When BaPd6Si4 (P-6m2) is calculated with r2SCAN, the real part of the dielectric function at 633 nm is -2.6 and the ε2 at 633 nm is 10.

We ran r2SCAN+U+rVV10 on NaTl3Mn2Br9 (P-3m1) and found that its electronic DOS at the Fermi energy is 0.12 per eV per atom.

When NbNi15Sn4 (P4/mmm) is calculated with r2SCAN, the average net Bader charge per Nb atom is 1.29 e, the average net Bader charge per Ni atom is -0.23 e and the average net Bader charge per Sn atom is 0.56 e.

We ran r2SCAN on TbPd2Ge2 (I4/mmm) and found that its maximum ρλ over the transport axes is 15.3 ×10⁻¹⁶ Ω m².

We ran r2SCAN+U on epidote (Ca2FeAl2Si3O12(OH)) and found that its elastic constant C46 is -11.4 GPa.

We ran r2SCAN on Sr2AgAu2 (Immm) and found that its real part of the dielectric function at 633 nm is -9.9 and its ε2 at 633 nm is 9.7.

When As2P (P1) is calculated with r2SCAN, the As 4s PDOS per atom integrated over occupied states is 1.8, the occupied As 4s band center relative to the valence band maximum is -10.60 eV, the As 4p PDOS per atom integrated over occupied states is 3.2, the occupied As 4p band center relative to the valence band maximum is -3.66 eV, the P 3p PDOS per atom integrated over occupied states is 3.3 and the occupied P 3p band center relative to the valence band maximum is -3.63 eV.

When PdTa3S6 (P63/mcm) is calculated with r2SCAN, the Pd 4d PDOS per atom integrated over occupied states is 9.0, the centroid of the occupied Pd 4d PDOS (EF = 0) is -3.08 eV, the Ta 5d PDOS per atom integrated over occupied states is 3.9, the S 3p PDOS per atom integrated over occupied states is 4.4 and the centroid of the occupied S 3p PDOS (EF = 0) is -4.22 eV.

We ran r2SCAN+rVV10 on HgTe (Pnma) and found that its me* along b is 0.099 m_e, its effective electron mass in the c direction is 0.14 m_e and its a-axis electron effective mass is 0.63 m_e. As measured, HgTe (F-43m) has an electron mass of 0.029 m_e (2e+15 carriers per cm³, bulk). As measured, HgTe (zincblende, F-43m) has an electron mass of 0.028 m_e.

When LiSr2IO6 (Fm-3m) is calculated with r2SCAN, the E_f is -2.02 eV atom⁻¹.

When K2TcBr2Cl4 (C2/m) is calculated with r2SCAN+rVV10, the K 3p PDOS per atom integrated over occupied states is 6.0, the occupied K 3p band center relative to the valence band maximum is -12.05 eV, the Tc 4d PDOS per atom integrated over occupied states is 5.2, the occupied Tc 4d band center relative to the valence band maximum is -2.72 eV, the Br 4p PDOS per atom integrated over occupied states is 5.4 and the occupied Br 4p band center relative to the valence band maximum is -1.53 eV.

When Nb2IrS6 (C2/m) is calculated with r2SCAN+rVV10, the principal component of the electric field gradient at the niobium site is -8.48 ×10²¹ V/m², the asymmetry parameter η of the Nb EFG tensor is 0.61, the Nb NQCC (absolute value) is 65.6 MHz and the position of the highest-frequency peak in the niobium NQR spectrum is 10.6 MHz.

When La8Zn2Ge (C2/m) is calculated with r2SCAN, the elastic constant C46 is -1.9 GPa.

When LaY (Pmmn) is calculated with r2SCAN, the net magnetization is 0.00 μ_B/atom.

When Y6CN2 (C2/m) is calculated with r2SCAN+rVV10, the unscreened plasma frequency is 1.91 eV, the Fermi velocity vF (rms) is 2.50 ×10⁵ m/s, the resistivity–mean free path product (ρλ) is 35.3 ×10⁻¹⁶ Ω m², the lowest plasma frequency ωp is 1.32 eV, the ωp,max is 2.22 eV and the figure of merit ρλ along the optimal transport axis is 26.9 ×10⁻¹⁶ Ω m².

We ran r2SCAN+U on Y3CrO6 (R-3) and found that its shortest Cr–O bond length is 2.01 angstrom and its shortest Y–O bond length is 2.22 angstrom.

We ran r2SCAN on Li2Rh2US6 (C2/m) and found that its m*_DOS (electrons) is 3.2 m_e, its electron effective density of states (Nc) at 300 K is 1.4e+20 per cm³, its CB1–CB2 separation within the CBM spin channel is 0.29 eV, its effective mass of holes is 11 m_e, its hole DOS effective mass is 11 m_e and its effective valence band density of states (300 K) is 8.8e+20 per cm³.

We ran r2SCAN on Mg5In (Cmmm) and found that its elastic constant C44 is 25.1 GPa, its elastic constant C55 is 24.6 GPa and its elastic constant C66 is 25.2 GPa.

When Ti4IrS8 (C2/m) is calculated with r2SCAN, the ⟨ε2^inter⟩ (800–2500 nm) is 17.

When SrAu2Sb (Cmcm) is calculated with r2SCAN, the calculated band gap is 0.00 eV.

When Ba2Pt6SiB (R-3m) is calculated with r2SCAN, the unscreened plasma frequency is 2.71 eV, the Fermi velocity vF (rms) is 4.23 ×10⁵ m/s, the resistivity–mean free path product (ρλ) is 29.5 ×10⁻¹⁶ Ω m², the lowest plasma frequency ωp is 1.23 eV, the ωp,max is 3.21 eV and the figure of merit ρλ along the optimal transport axis is 21.0 ×10⁻¹⁶ Ω m².

We ran r2SCAN+rVV10 on RbPbInCl4 (I4mm) and found that its hole effective mass mh* in the (001) plane is 0.26 m_e.

We ran r2SCAN+rVV10 on Ag2Sn3Br8 (C2/m) and found that its average net Bader charge per Ag atom is 0.48 e, its average net Bader charge per Sn atom is 1.19 e and its average net Bader charge per Br atom is -0.57 e.

We ran r2SCAN on LaZn2Al3 (C2/m) and found that its Al 3p PDOS per atom integrated over occupied states is 2.4 and its centroid of the occupied Al 3p PDOS (EF = 0) is -3.69 eV.